Calculated properties

PBEsol run on CsHIF7(100) surface (P-1), 10.2 Å thick film finished: ionization energy = 7.64 eV
r2SCAN+SOC run on caesium tribromide (CsBr3) (Pnma), (001) facet, 14.3 Å thick film finished: ionization energy = 6.60 eV
r2SCAN+D3(BJ) run on AgCuGeSe3(010) surface (Cc), 12.1 Å thick film finished: ionization energy = 5.17 eV
r2SCAN run on triclinic cupric tungstate(100) surface, 4.6 Å thick film (remark: not the ground state) finished: ionization energy = 6.00 eV
r2SCAN run on CuAsTe3(100) surface (Cmc2_1), 8.5 Å thick film finished: ionization energy = 4.71 eV
r2SCAN run on InAl2NP2(100) surface (Imm2), 3.8 Å thick film finished: ionization energy = 6.05 eV
r2SCAN run on lanthanum sulfofluoride (LaSF) (P-6m2), (11-20) facet, 16.4 Å thick film finished: ionization energy = 5.25 eV
r2SCAN+D3(BJ) run on WMoSe2Te2 (C2/m), sheet, 1-layer (remark: doubtful) finished: ionization energy = 5.60 eV
LDA run on BiInO3 (Pnma), (001) surface, 5.6 Å film finished: ionization energy = 5.54 eV
HISS run on CdZn2S2Te(11-20) surface (P3m1), 8.1 Å thick film finished: ionization energy = 6.30 eV
HSE06@PBE run on cadmium dichloride (CdCl2) (R-3m), sheet, N = 3 layers finished: ionization energy = 8.91 eV
r2SCAN+SOC run on Sr2GaSbP(010) surface (P2_1/m), 4.4 Å thick film finished: ionization energy = 3.54 eV
TM run on BaGaSbF(100) surface (P4/nmm), 9.6 Å thick film finished: ionization energy = 3.43 eV
PBEsol run on tetragonal silver tetraiodocadmate(101) surface (I-42m), 22.7 Å thick film finished: ionization energy = 5.89 eV
PBEsol+D3(BJ) run on Cu2GeSe3 (Cmc21), (100) surface, 11.7 Å film finished: ionization energy = 4.84 eV
TASK run on NaLiBe2As2(11-20) surface (P-3m1), 5.7 Å thick film finished: ionization energy = 4.59 eV
r2SCAN run on CuBiO3 (P21/c), (001) surface, 4.2 Å film finished: ionization energy = 5.55 eV
HSE06 run on Zr2Pt2GaBi(110) surface (I-42d), 11.2 Å thick film finished: ionization energy = 4.00 eV
vdW-DF-C09 run on Ca2HfO4(100) surface (Pbam), 14.2 Å thick film finished: ionization energy = 5.52 eV
WC run on LiAgSO4(100) surface (I-4), 5.1 Å thick film finished: ionization energy = 6.42 eV
r2SCAN run on Cs2CaF4(001) surface (I4/mmm), 7.4 Å thick film finished: ionization energy = 6.31 eV
HISS+SOC run on GaAlNSb(010) surface (Cc), 3.7 Å thick film finished: ionization energy = 5.82 eV
HSE06 run on Pb2SnSTe2(11-20) surface (P3m1), 8.8 Å thick film finished: ionization energy = 4.87 eV
PBEsol run on CuCdAlTe3(010) surface (Cm), 6.5 Å thick film finished: ionization energy = 4.94 eV